h-boron nitride (P6_3/mmc), O_N defect, at the measured lattice, charge 0, spin 1/2, about Cs symmetry, nucleus: N with 3 B at 1.43 to 1.46 Å, 3.88 Å from the atom with the most spin, mean of 2 alike by DD-PBE0 on HSE06 geometries (remark: the sign means little, as η is near 1) → quadrupolar coupling constant CQ for nitrogen-14 -0.20 MHz
β-silicon nitride (P6_3/m), C_Si-C_Si, charge +1, spin 1/2, about Cs symmetry, nucleus: N with 3 Si at 1.73 to 1.74 Å, 2.79 Å from the atom with the most spin, mean of 2 alike by r2SCAN on HSE06 geometries → quadrupolar coupling constant CQ for nitrogen-14 -1.95 MHz, integrated spin magnetization in the atom's Voronoi volume 0.051 electrons
sinoite (disilicon dinitride oxide), F_O-V_N, charge -1, spin 1/2, about C1 symmetry, nucleus: N with 3 Si at 1.69 to 1.82 Å, 1.82 Å from the atom with the most spin by r2SCAN on HSE06 geometries → quadrupolar coupling constant CQ for nitrogen-14 -1.94 MHz, integrated spin magnetization in the atom's Voronoi volume 0.051 electrons
wurtzite gallium nitride (P6_3mc), Al_Ga-V_Ga, charge -2, spin 1/2, about C1 symmetry, nucleus: N with 3 Ga at 1.92 to 1.93 Å, with the most spin by r2SCAN on HSE06 geometries → quadrupolar coupling constant CQ for nitrogen-14 3.58 MHz, integrated spin magnetization in the atom's Voronoi volume 0.788 electrons
wurtzite aluminum nitride, C_N defect, charge +2, spin 1/2, about Cs symmetry, nucleus: N with 4 Al at 1.84 to 1.91 Å, 3.16 Å from the atom with the most spin, mean of 2 alike by DFT-HSE06 (remark: this charge is never the stable one; the ground state is unsure; the sign means little, as η is near 1) → quadrupolar coupling constant CQ for nitrogen-14 -0.37 MHz, η 0.98
alpha-Al2O3 (R-3c), N on O's site, charge +2, spin 1/2, about C1 symmetry, nucleus: N with 1 O at 1.44 Å and 3 Al at 1.96 to 2.11 Å, part of the defect and with the most spin by r2SCAN on HSE06 geometries → quadrupolar coupling constant CQ for nitrogen-14 -7.63 MHz, integrated spin magnetization in the atom's Voronoi volume 0.702 electrons
m-hafnia, N_O-H_i, charge +1, spin 1/2, on the O site with 3 Hf at a mean 2.08 Å, about C1 symmetry, nucleus: N with 1 H at 1.03 Å and 3 Hf at 2.17 to 2.50 Å, part of the defect and with the most spin by r2SCAN on HSE06 geometries (remark: this charge is never the stable one; the sign means little, as η is near 1) → quadrupolar coupling constant CQ for nitrogen-14 4.59 MHz
4H-silicon carbide, N_i defect, 4H polytype, charge 0, spin 1/2, about Cs symmetry, nucleus: N with 1 C at 1.37 Å and 2 Si at 1.69 to 1.71 Å, part of the defect, 1.37 Å from the atom with the most spin by r2SCAN on HSE06 geometries → quadrupolar coupling constant CQ for nitrogen-14 -3.34 MHz, integrated spin magnetization in the atom's Voronoi volume 0.070 electrons
monoclinic gallium(III) oxide, N_O defect, charge 0, spin 1/2, on the O site with 3 Ga at a mean 1.87 Å, about Cs symmetry, nucleus: N with 3 Ga at 1.88 to 1.96 Å, part of the defect and with the most spin by r2SCAN on HSE06 geometries → quadrupolar coupling constant CQ for nitrogen-14 4.05 MHz, integrated spin magnetization in the atom's Voronoi volume 0.869 electrons
bixbyite In2O3 (Ia-3), Ge on In's site next to N on O's site, charge +3, spin 1/2, on the In site with 6 O at a mean 2.19 Å, about C1 symmetry, nucleus: N with 1 O at 1.35 Å and 1 Ge at 1.87 Å, part of the defect and with the most spin by DD-PBE0 on HSE06 geometries (remark: the sign means little, as η is near 1) → quadrupolar coupling constant CQ for nitrogen-14 -4.05 MHz
alpha-quartz silica (P3_221), N_O-N_O, charge -1, spin 1/2, about C1 symmetry, nucleus: N with 2 Si at 1.63 to 1.64 Å, part of the defect, 2.68 Å from the atom with the most spin by r2SCAN on HSE06 geometries (remark: HSE06, which gave the structure, may spread the hole too far) → quadrupolar coupling constant CQ for nitrogen-14 -2.41 MHz, integrated spin magnetization in the atom's Voronoi volume 0.371 electrons
hafnon (hafnium silicate), N_O defect, charge +3, spin 1, about C1 symmetry, nucleus: N with 1 O at 1.29 Å and 2 Hf at 2.52 to 2.89 Å, part of the defect and with the most spin by r2SCAN on HSE06 geometries (remark: this charge is never the stable one; a lower, rearranged state exists) → quadrupolar coupling constant CQ for nitrogen-14 2.70 MHz, integrated spin magnetization in the atom's Voronoi volume 1.475 electrons